Relaxed structures from a DFT study of the aqueous equilibrium [Hf(C2H4NO2)2(OH)2(H2O)] ⇌ [Hf(C2H4NO2)2(OH)3]⁻ + H⁺; ligand, in any protonation state: glycinate

They can include metastable forms and fragments. Learned potentials proposed many of the starting structures.

A dissolved species (4 C, 11 H, 1 Hf, 2 N and 7 O atoms, charge -1, singlet), relaxed in B3LYP-D4 in a continuum of water:
25
pbc="F F F"
Hf 0.224 0.377 0.475
N 1.009 -1.699 -0.455
C 2.458 -1.723 -0.69
C 3.161 -0.772 0.27
O 2.404 0.097 0.843
O 4.387 -0.845 0.437
H 0.496 -1.908 -1.312
H 0.748 -2.427 0.215
H 2.666 -1.359 -1.708
H 2.893 -2.73 -0.603
N -1.766 1.7 0.615
C -2.807 1.33 -0.352
C -2.661 -0.135 -0.746
O -1.538 -0.679 -0.45
O -3.587 -0.714 -1.34
H -2.11 1.577 1.571
H -1.523 2.689 0.533
H -3.825 1.518 0.02
H -2.674 1.923 -1.271
O 0.537 1.128 -1.413
O -0.298 -0.728 2.133
O 0.736 2.083 1.533
H 0.236 0.735 -2.242
H -0.826 -1.537 2.123
H 1.661 2.1 1.814

A dissolved species (4 C, 13 H, 1 Hf, 2 N and 8 O atoms, charge -1, singlet), relaxed in B3LYP-D4 in a continuum of water:
28
pbc="F F F"
Hf 0.623 -0.425 -1.015
N 0.541 1.891 -1.755
C -0.769 2.532 -1.615
C -1.546 1.884 -0.475
O -1.114 0.744 -0.088
O -2.548 2.455 -0.003
H 1.238 2.376 -1.185
H 0.877 1.945 -2.717
H -1.354 2.367 -2.534
H -0.707 3.619 -1.455
N 0.531 -1.106 2.766
C -0.944 -1.156 2.643
C -1.407 -1.704 1.293
O -0.534 -1.807 0.369
O -2.603 -2.017 1.187
H 0.804 -0.702 3.669
H 0.941 -2.046 2.721
H -1.359 -1.767 3.455
H -1.331 -0.132 2.748
O 1.526 -2.309 -1.208
O 2.348 0.007 -2.115
O 1.534 0.307 0.773
O -0.693 -0.747 -2.579
H 0.983 -0.51 1.975
H 1.047 -3.003 -0.735
H 2.908 -0.778 -2.188
H 2.502 0.305 0.771
H -1.494 -0.221 -2.704

A dissolved species (4 C, 11 H, 1 Hf, 2 N and 7 O atoms, charge -1, singlet), relaxed in B3LYP-D4 in a continuum of water:
25
pbc="F F F"
Hf 0.262 -0.183 0.446
N 1.839 -1.587 -0.688
C 1.459 -1.938 -2.063
C 0.516 -0.885 -2.634
O -0.01 -0.088 -1.775
O 0.28 -0.856 -3.852
H 2.719 -1.064 -0.685
H 2.01 -2.424 -0.129
H 0.907 -2.89 -2.055
H 2.325 -2.062 -2.729
N -1.529 1.351 -0.024
C -1.863 2.23 1.103
C -1.481 1.562 2.419
O -0.67 0.568 2.322
O -1.921 2 3.493
H -1.311 1.895 -0.86
H -2.333 0.767 -0.269
H -1.269 3.154 1.032
H -2.924 2.519 1.126
O 1.441 -1.036 1.916
O -1.168 -1.678 0.279
O 1.472 1.472 0.22
H 1.387 2.148 -0.463
H 1.207 -0.752 2.81
H -1.345 -2.222 1.059

A dissolved species (4 C, 11 H, 1 Hf, 2 N and 7 O atoms, charge -1, singlet), relaxed in B3LYP-D4 in a continuum of water:
25
pbc="F F F"
Hf -0.459 -0.232 0.009
N 0.913 0.868 1.65
C 0.178 1.813 2.5
C -1.292 1.419 2.574
O -1.69 0.59 1.673
O -2.028 1.912 3.441
H 1.318 0.12 2.218
H 1.7 1.328 1.189
H 0.594 1.894 3.515
H 0.215 2.815 2.046
N -0.284 -1.354 -2.1
C 1.006 -1.177 -2.777
C 2.09 -0.833 -1.762
O 1.665 -0.456 -0.608
O 3.287 -0.895 -2.079
H -0.444 -2.343 -1.891
H -1.058 -1.067 -2.7
H 1.309 -2.058 -3.362
H 0.939 -0.325 -3.472
O -0.087 -1.978 1.075
O -2.385 -0.746 -0.543
O -0.404 1.595 -0.969
H -0.818 -2.46 1.483
H -3.052 -0.488 0.108
H -1.214 2.057 -1.221

A dissolved species (4 C, 13 H, 1 Hf, 2 N and 8 O atoms, charge -1, singlet), relaxed in B3LYP-D4 in a continuum of water:
28
pbc="F F F"
Hf -0.071 0.094 -1.022
N 1.475 -2.476 0.774
C 2.162 -1.731 1.847
C 2.022 -0.213 1.708
O 1.315 0.257 0.763
O 2.625 0.479 2.551
H 0.439 -2.284 0.767
H 1.769 -2.122 -0.18
H 3.231 -1.985 1.833
H 1.753 -2.036 2.821
N -0.988 1.623 0.651
C -2.099 2.447 0.17
C -2.832 1.727 -0.955
O -2.196 0.755 -1.498
O -3.96 2.112 -1.31
H -1.298 1.013 1.41
H -0.242 2.201 1.039
H -2.812 2.723 0.962
H -1.702 3.382 -0.255
O -0.573 -0.8 -2.836
O -0.955 -1.363 0.239
O 1.672 -1.045 -1.501
O 0.671 1.86 -1.784
H 0.538 2.749 -1.432
H -1.704 -1.862 -0.116
H -1.453 -0.536 -3.139
H 1.57 -1.484 -2.356
H 1.642 -3.484 0.849

A dissolved species (4 C, 11 H, 1 Hf, 2 N and 7 O atoms, charge -1, singlet), relaxed in B3LYP-D4 in a continuum of water:
25
pbc="F F F"
Hf -0.061 -0.041 0.58
N -1.637 -0.1 -1.238
C -2.785 0.793 -1.046
C -3.036 1.014 0.441
O -2.062 0.694 1.22
O -4.107 1.501 0.829
H -1.153 0.109 -2.112
H -1.952 -1.07 -1.315
H -3.703 0.426 -1.528
H -2.555 1.779 -1.479
N 2.254 -0.449 1.044
C 3.111 -0.518 -0.146
C 2.286 -0.909 -1.367
O 1.015 -0.79 -1.237
O 2.852 -1.283 -2.407
H 2.276 -1.338 1.55
H 2.593 0.254 1.702
H 3.53 0.479 -0.351
H 3.955 -1.214 -0.027
O 0.452 1.815 -0.191
O 0.211 0.347 2.593
O -0.558 -2.022 0.877
H 0.331 2.589 0.376
H -0.598 0.626 3.044
H -0.657 -2.691 0.188

A dissolved species (4 C, 11 H, 1 Hf, 2 N and 7 O atoms, charge -1, singlet), relaxed in B3LYP-D4 in a continuum of water:
25
pbc="F F F"
Hf -0.083 -0.465 0.111
N -1.395 -1.049 -1.806
C -1.943 0.104 -2.53
C -1.074 1.333 -2.291
O -0.252 1.245 -1.305
O -1.203 2.34 -3.003
H -0.771 -1.587 -2.413
H -2.136 -1.693 -1.525
H -2.045 -0.075 -3.611
H -2.943 0.339 -2.136
N 1.105 1.404 1.047
C 2.064 1.032 2.093
C 1.644 -0.277 2.751
O 0.773 -0.968 2.103
O 2.154 -0.629 3.825
H 0.387 2.025 1.428
H 1.562 1.928 0.3
H 3.05 0.855 1.636
H 2.19 1.811 2.86
O -1.782 0.347 0.985
O -0.607 -2.453 0.351
O 1.704 -0.85 -0.873
H -2.29 -0.162 1.631
H -0.247 -2.849 1.156
H 2.139 -1.708 -0.783

A dissolved species with 12 outer waters (4 C, 35 H, 1 Hf, 2 N and 19 O atoms, charge -1, singlet), relaxed in B3LYP-D4 in a continuum of water:
61
pbc="F F F"
Hf 0.193 0.247 -0.048
N 0.939 -1.692 -1.206
C 2.397 -1.771 -1.336
C 3.065 -1.033 -0.188
O 2.315 -0.186 0.436
O 4.257 -1.235 0.079
H 0.493 -1.693 -2.13
H 0.591 -2.51 -0.702
H 2.709 -1.266 -2.264
H 2.769 -2.805 -1.378
N -1.802 1.506 0.333
C -2.933 1.118 -0.518
C -2.762 -0.307 -1.013
O -1.612 -0.838 -0.819
O -3.698 -0.885 -1.595
H -2.036 1.375 1.32
H -1.604 2.502 0.223
H -3.904 1.215 -0.01
H -2.959 1.764 -1.408
O 0.266 1.052 -1.94
O -0.284 -0.824 1.687
O 0.828 2.045 0.816
H 0.006 0.489 -2.695
H -1.214 -1.092 1.842
H 1.777 2.089 0.999
O 0.552 -0.033 4.072
H 0.226 -0.392 3.193
H 0.384 -0.724 4.728
O -2.6 -2.598 -3.429
H -2.289 -3.396 -2.974
H -3.045 -2.065 -2.724
O -0.777 3.516 -2.31
H -0.412 2.596 -2.192
H -0.554 3.964 -1.463
O -0.394 -0.992 -3.852
H -0.092 -1.096 -4.766
H -1.188 -1.574 -3.765
O -0.286 2.569 3.303
H -0.093 1.73 3.766
H 0.099 2.417 2.407
O 0.616 4.642 -4.367
H 0.134 4.235 -3.601
H 1.553 4.563 -4.136
O 3.045 0.637 3.054
H 2.839 0.404 2.123
H 2.223 0.39 3.536
O 0.56 -3.386 1.455
H 0.33 -2.435 1.636
H 0.574 -3.819 2.321
O 0.074 4.531 0.149
H -0.594 4.801 0.796
H 0.364 3.622 0.441
O 5.116 -1.213 2.77
H 4.911 -1.26 1.812
H 4.431 -0.582 3.086
O -2.948 -1.793 2.023
H -3.091 -2.242 2.87
H -2.716 -2.511 1.39
O -1.908 -3.497 0.056
H -1.057 -3.619 0.531
H -1.783 -2.651 -0.425

A dissolved species with 12 outer waters (4 C, 35 H, 1 Hf, 2 N and 19 O atoms, charge -1, singlet), relaxed in B3LYP-D4 in a continuum of water:
61
pbc="F F F"
Hf -0.041 0.463 0.353
N 0.188 -1.548 -0.921
C 1.467 -1.63 -1.632
C 2.528 -0.8 -0.928
O 2.119 -0.057 0.037
O 3.71 -0.85 -1.31
H -0.592 -1.619 -1.576
H 0.088 -2.332 -0.273
H 1.349 -1.216 -2.642
H 1.831 -2.662 -1.744
N -1.734 2.029 0.967
C -2.937 1.922 0.129
C -3.075 0.506 -0.404
O -2.106 -0.29 -0.12
O -4.056 0.175 -1.09
H -1.965 1.855 1.948
H -1.363 2.981 0.932
H -3.859 2.199 0.664
H -2.841 2.594 -0.735
O -0.075 1.327 -1.494
O -0.159 -0.801 1.964
O 0.957 1.987 1.4
H -0.309 0.928 -2.36
H -0.409 -1.747 1.991
H 1.909 1.836 1.486
O -0.442 4.034 -1.618
H -0.319 3.051 -1.596
H -0.084 4.33 -0.754
O -0.786 0.153 -3.914
H -0.049 -0.357 -4.317
H -1.465 -0.504 -3.639
O 3.883 -1.242 -4.049
H 4.31 -2.093 -4.231
H 3.865 -1.171 -3.064
O 1.277 -0.183 4.109
H 0.726 -0.459 3.317
H 0.998 0.748 4.256
O 0.675 -1.82 6.217
H -0.243 -1.631 6.462
H 0.864 -1.208 5.462
O -2.812 -2.94 0.105
H -2.582 -1.991 -0.041
H -2.756 -3.343 -0.774
O -2.823 -1.539 -2.994
H -3.459 -1.756 -3.691
H -3.335 -1.014 -2.338
O 3.585 -0.057 2.491
H 2.822 -0.091 3.111
H 3.166 -0.069 1.607
O -0.811 -3.545 1.862
H -1.202 -3.926 2.662
H -1.565 -3.429 1.232
O 0.268 2.438 3.971
H 0.5 2.334 3.008
H 0.802 3.185 4.278
O 0.712 4.622 0.9
H 0.113 4.967 1.579
H 0.815 3.656 1.117
O 1.357 -1.143 -5.203
H 1.122 -2.064 -5.393
H 2.245 -1.196 -4.771
